Calculations on Os on Al's site in wurtzite AlN in P63mc (charge +3, spin 1, about C3v symmetry, nucleus: Al with 4 N at 1.86 to 2.01 Å, 3.23 Å from the atom with the most spin, mean of 3 alike) with r²SCAN on HSE06 geometries (remark: the isotropic part lacks core polarization) yield an isotropic ²⁷Al hyperfine coupling a of 3.55 MHz and an axial ²⁷Al hyperfine coupling b (A∥ = a + 2b) of 1.65 MHz.
Calculations on Hf_Al–Zr_Al in α-Al2O3 (charge -1, spin 1/2, about C1 symmetry, nucleus: Al with 6 O at 1.74 to 2.06 Å, 3.33 Å from the atom with the most spin, mean of 2 alike) with PBEsol on HSE06 geometries (remark: the isotropic part lacks core polarization) yield an isotropic ²⁷Al hyperfine coupling a of 21.1 MHz and an axial ²⁷Al hyperfine coupling b (A∥ = a + 2b) of 1.10 MHz.